Calculated properties

| Formula | Space group | Case | Method | Remark | Result |
|---|---|---|---|---|---|
| Pt₂PdCo₅ | R3m, #160 | - | PBEsol+DMFT | - | calculated VBM–CBM gap 0.00 eV |
| Co₆VGe | P4/mmm, #123 | - | optB88-vdW | - | near-Fermi-level density of states (DOS, window half-width ≈ 0.2 eV) 1.256 states/eV per atom; spin polarisation of the electronic states near the Fermi level -42.59 %; highest spin magnetic moment among all atomic sites 1.386 Bohr magnetons |
| PbRb₂S₂ | Ibam, #72 | - | PET-OMAD-S (machine-learned potential) | without LO-TO splitting | highest-frequency Γ mode without LO–TO splitting 243 1/cm |
| Pt2In | P63/mmc | at 5 GPa | r2SCAN meta-GGA | - | near-Fermi-level density of states (DOS, window half-width ≈ 0.2 eV) 0.257 states/eV per atom |
| C₉H₇N₅ | P1̄, #2 | - | r²SCAN+D3(BJ) | doubtful | harmonic mean of the directional hole effective masses 2.762 m_0 |
| Al₂In₃N₂As₃ | R3m, #160 | under biaxial strain of +1.2% in the (0001) plane | r2SCAN meta-GGA | - | average volume per atom 21.0 Å^3/atom |
| Ni₂Y₂O₇ | Fd3̄m, #227 | - | LDA+U | - | average volume per atom 10.2 Å^3/atom |
| Al₂ZnTa | P4/mmm, #123 | - | SevenNet-l3i5 (machine-learned potential) | - | formation enthalpy -0.25 eV atom⁻¹ |
| In2Al4As3P3 | P3m1 | -0.75% biaxial strain in the (0001) plane | DFT (PBEsol) | - | harmonic mean of the directional hole effective masses 0.246 m_0; energy relative to the unstrained structure 1.295 meV atom⁻¹; mean in-plane stress (negative in compression) -1.176 GPa |
| WLi₂F₆ | P3̄1c, #163 | - | DFT (PBEsol) | doubtful: the average over energy may be far from the value at the Fermi level itself, and can even change the other way | near-Fermi-level density of states (DOS, window half-width ≈ 0.4 eV) 0.923 states/eV per atom |
| Fe7Pt | Pmmm | - | r2SCAN meta-GGA | - | formation enthalpy -0.10 eV atom⁻¹ |
| Al₂Co₄WTa | P4/mmm, #123 | - | PBEsol+SOC | - | near-Fermi-level density of states (DOS, window half-width ≈ 0.2 eV) 0.784 states/eV per atom; highest spin magnetic moment among all atomic sites 0.922 Bohr magnetons; maximum absolute local orbital moment 0.061 Bohr magnetons |
| CdCuAgY | F4̄3m, #216 | - | WC | - | near-Fermi-level density of states (DOS, window half-width ≈ 0.2 eV) 0.692 states/eV per atom; average electron speed at the Fermi level 4.960 10⁵ m/s |
| CuNi₄Pt₃ | I4/mmm, #139 | at a pressure of 5 GPa | rVV10 | doubtful | spin-orbit-induced magnetic anisotropy energy (positive for an easy axis) 0.335 meV atom⁻¹; MCA energy density (+ easy axis, − easy plane) 4.141 MJ/m³ |
| Al₇MgCaSr | P4̄m2, #115 | at a pressure of 8 GPa | HSE06 hybrid DFT | - | near-Fermi-level density of states (DOS, window half-width ≈ 0.4 eV) 0.179 states/eV per atom |
| CoMn₇ | R3̄m, #166 | - | r2SCAN meta-GGA | - | near-Fermi-level density of states (DOS, window half-width ≈ 0.2 eV) 0.724 states/eV per atom; spin polarisation of the electronic states near the Fermi level -56.24 %; highest spin magnetic moment among all atomic sites 3.845 Bohr magnetons |